Calculated properties

## amorphous InGaZnO4 of low density (5.53 g/cm³), Zn atom (bonded to 4 O at 1.89 to 2.16 Å), defect-free, quenched sample 4
r²SCAN with semicore states results
remark: such values missed their lab check; a learned potential made the glass
quadrupole coupling C_Q of ⁶⁷Zn: 40.8 MHz